Simulation summary

compound  space group  functional  result
Ca3Sc2Ge3O12  Ia-3d  HSE06  computed band gap E<sub>g</sub> 5.50 eV
Cu3VTeS3  R3m  r2SCAN  net magnetization 0.00 μB/atom
Cd1 Cs2 Cu1 Ga1 S4  Ima2  r2SCAN  D<sub>calc</sub> 4.48 g/cm3; decomposition energy (negative if stable) 33 meV/atom; cohesive energy (E<sub>coh</sub>) 3.35 eV/atom
Zr3ON3  I-43m  r2SCAN  cell volume per atom 13.8 A^3/atom